DFT results

1. acid attack by aqueous H₃O⁺ on the silicon nitride model cluster Si(NH₂)₂F-N(SiH₃)₂ with hydrolysis of its Si–N bond, 3 further explicit waters, etchant at 1 mol/L, associative path: r2SCAN-D4/SMD//B3LYP-D4 (remark: this method missed its lab check; probably overstates the barrier, as another protonated group would leave first; ωB97M-V's Si-N barriers are far below those from measured etch rates) maximum Gibbs energy rise from the reactants or any minimum to a later transition state at 25 °C 36.2 kJ mol⁻¹, log₁₀(k_TST/s⁻¹) per bond (25 °C, [etchant] = 1 M) 6.5
2. the aqueous cleavage of the Hf-O bond of Hf(OH)3-OHf(OH)3 (a cluster model of HfO2) by NH2OH (by its O), 3 further explicit waters, etchant at 1 mol/L, a path on which the metal first binds the new group: ωB97M-V/SMD//B3LYP-D4 (remark: this method missed its lab check; the metal has fewer neighbors than in many solids, so may react far more easily than its film; the metal may hold too few waters; ωB97M-V's barriers on metals are below measured ones; forms with a further bridge, which can be much lower, were left out) effective activation Gibbs energy at 25 °C (maximum rise above the lowest preceding minimum, reactants and off-path minima included) 77.7 kJ mol⁻¹, log₁₀(k_TST/s⁻¹) per bond (25 °C, [etchant] = 1 M) -0.8